DFT results

According to r2SCAN, Nb at the Σ11 (332)[1-10] symmetric tilt grain boundary in bcc Mo (most stable site, one solute atom per 0.93 nm²) has a closest Nb-Mo separation at the solute atom of 2.70 Å, a Bader charge of the Nb solute of 0.75 e and a Nb solute Voronoi volume of 18.4 Å^3.